W2CrS4Se2 in P3m1, neutral Se-on-W antisite (site 2 of 2), 36-atom cell, from the pure elements / rVV10 (remark: doubtful) / formation energy: 5.84 eV
Ba2ZnSi3 in Fmmm, neutral Si vacancy (site 1 of 2), 24-atom cell, from the pure elements / PBEsol / formation energy: 2.20 eV
calcium yttrium silver sulfide Ca3Y3AgS8 in No. 166, neutral sulfur vacancy (V_S) (6-fold site), relative to the pure elements, supercell of 30 atoms / r2SCAN / formation energy: 5.30 eV
Pd2Te2SeS in P21, neutral Pd vacancy (site 1 of 2), 24-atom cell, from the pure elements / PET-OMat-S (machine-learned potential) (remark: doubtful: it includes the strain energy of another functional's geometry) / formation energy: 1.26 eV
hafnium tantalum selenide Hf2TaSe6, neutral antisite tantalum on the hafnium sublattice (Ta_Hf) in a sheet, relative to the pure elements, supercell of 36 atoms / PBEsol / formation energy: 1.48 eV
Li3ClI2 in Imm2, neutral Cl vacancy, 30-atom cell, from the pure elements / PET-OMat-S (machine-learned potential) / formation energy: 4.57 eV
MnCu4ZnAl2 in P4/mmm, neutral Zn-on-Cu antisite, 32-atom cell, from the pure elements / PBEsol / formation energy: 0.29 eV
La2RuIrP2O2 in P-4m2, neutral N interstitial, 32-atom cell, from the pure elements / optB88-vdW (remark: doubtful: it includes the strain energy of another functional's geometry) / formation energy: -0.06 eV
La3Se2S in No. 164, neutral krypton interstitial defect (Kr_i), relative to the pure elements, supercell of 24 atoms / PBEsol / formation energy: 5.79 eV
Au12AgIn3 intermetallic in No. 38, neutral gold vacancy (V_Au) (site 2 of 6), relative to the pure elements, supercell of 32 atoms / PBEsol / formation energy: 0.53 eV
NbMo6 in R-3, neutral Nb vacancy, 35-atom cell, Nb-rich / HSE06 (remark: doubtful: it includes the strain energy of another functional's geometry) / formation energy: 4.33 eV
lanthanum platinum silicide La3Pt2Si4 in No. 12, neutral lanthanum vacancy (V_La) (site 2 of 2), relative to the pure elements, supercell of 27 atoms / PET-MAD-S 1.6 (machine-learned potential) / formation energy: 4.19 eV
magnesium scandium tin nitride MgSc6SnN8 in No. 111, neutral nitrogen vacancy (V_N) (next to 3 Sc and 1 Sn), relative to the pure elements, supercell of 32 atoms / r2SCAN / formation energy: 3.03 eV
Ga4Al3N7 in Cm, neutral Al-on-Ga antisite (site 4 of 4), 28-atom cell, from the pure elements / HSE06 (remark: doubtful: it includes the strain energy of another functional's geometry) / formation energy: -1.87 eV
magnesium gallium nitride Mg6Ga5N in No. 167, neutral native magnesium interstitial (Mg_i), relative to the pure elements, supercell of 24 atoms / r2SCAN / formation energy: 1.35 eV
BaRhAl6 intermetallic in No. 123, neutral native rhodium interstitial (Rh_i), relative to the pure elements, supercell of 32 atoms / HSE06 (remark: doubtful: it includes the strain energy of another functional's geometry) / formation energy: -2.08 eV
Pd2ZnIn in Fm-3m, neutral Pd vacancy, 32-atom cell, from the pure elements / MS-PBEl (remark: doubtful: it includes the strain energy of another functional's geometry) / formation energy: 0.91 eV
Hf2TiS2Se4 in P-3m1, neutral Ti-on-Hf antisite, 36-atom cell, from the pure elements / optB88-vdW (remark: doubtful: it includes the strain energy of another functional's geometry) / formation energy: 0.57 eV
vanadium gallium carbide V3GaC2 in No. 194, neutral vanadium vacancy (Vac_V) (6-fold site), relative to the pure elements, supercell of 48 atoms / PBEsol / formation energy: 5.36 eV
CoIn8 intermetallic in No. 157, neutral indium vacancy (V_In) (next to 1 Co and 8 In), In-rich limit, 27-atom supercell / r²SCAN+rVV10 / formation energy: 0.74 eV
Ba2SiS4 (barium thiosilicate) in No. 11, neutral lithium interstitial defect (Li_i), relative to the pure elements, supercell of 28 atoms / PET-OMat-S (machine-learned potential) / formation energy: -0.37 eV
ordered Ga0.75Al0.25P0.25Sb0.75 in No. 25, neutral antisite antimony on the aluminum sublattice (Sb_Al), relative to the pure elements, supercell of 32 atoms / r2SCAN / formation energy: 1.84 eV
rubidium potassium silver phosphide RbKAgP in No. 11, neutral phosphorus vacancy (V_P), relative to the pure elements, supercell of 32 atoms / PBEsol (remark: doubtful) / formation energy: 2.71 eV
Nb14WZn in P4/mmm, neutral Nb vacancy (site 2 of 5), 32-atom cell, from the pure elements / HSE06 (remark: doubtful: it includes the strain energy of another functional's geometry) / formation energy: 2.71 eV
lanthanum palladium sulfide LaPd3S4 in No. 223, neutral antisite sulfur on the palladium sublattice (S_Pd), relative to the pure elements, supercell of 32 atoms / SG4 / formation energy: 1.49 eV
Nb2CuC in P63/mmc, neutral Cu vacancy, 32-atom cell, from the pure elements / PBEsol / formation energy: 1.29 eV
titanium vanadium molybdenum nitride Ti2VMo5N4 in No. 25, neutral titanium vacancy (Vac_Ti) (site 2 of 2), relative to the pure elements, supercell of 24 atoms / OFR2 (remark: doubtful: it includes the strain energy of another functional's geometry) / formation energy: 3.46 eV
ordered In0.75Al0.25As in No. 6, neutral arsenic vacancy (V_As) (site 2 of 8), relative to the pure elements, supercell of 32 atoms / HSE06 (remark: doubtful: it includes the strain energy of another functional's geometry) / formation energy: 2.70 eV
Y2Rh3PdIn2 in P3m1, neutral Y-on-In antisite (next to 6 Rh), 32-atom cell, from the pure elements / optB86b-vdW (remark: doubtful: it includes the strain energy of another functional's geometry) / formation energy: -0.52 eV
Sn3ZrSSe7 in No. 1, neutral antisite sulfur on the selenium sublattice (S_Se) (site 1 of 7), relative to the pure elements, supercell of 24 atoms / PET-OMat-S+D3(BJ) (machine-learned potential) / formation energy: -0.39 eV
titanium telluride Ti5Te8 in No. 12, neutral native titanium interstitial (Ti_i), Te-rich limit, 26-atom supercell / mBEEF (remark: doubtful: it includes the strain energy of another functional's geometry) / formation energy: 1.51 eV
Sc5Ir4Ga in P4/mmm, neutral Sc-on-Ir antisite (site 1 of 2), 40-atom cell, from the pure elements / SOGGA11 (remark: doubtful: it includes the strain energy of another functional's geometry) / formation energy: 2.96 eV